{"compound": "MgZrO3", "space_group": "R3c", "system": "holes", "method": "r2SCAN + SOC", "remark": "The holes are so heavy that they may hop rather than move in bands, which the calculation assumes", "Seebeck coefficient at 600 K (doping 1e+18 per cm³) [μV/K]": 898, "Seebeck coefficient at 600 K (doping 1e+19 per cm³) [μV/K]": 700, "Seebeck coefficient at 600 K (doping 1e+20 per cm³) [μV/K]": 502, "Seebeck coefficient at 600 K (doping 1e+21 per cm³) [μV/K]": 303}
{"compound": "tetragonal TiPt5Ga", "space_group": "P4/mmm, #123", "method": "r²SCAN", "electron phonon coupling lambda": 0.20, "three lowest branches share of lambda [%]": 29, "superconducting temperature [K]": 0.00, "superconducting temperature anisotropic [K]": 0.00, "Sommerfeld coefficient with phonon enhancement [mJ/(K² mol of formula units)]": 7.1, "states of both spins at Fermi level [per eV per atom]": 0.36}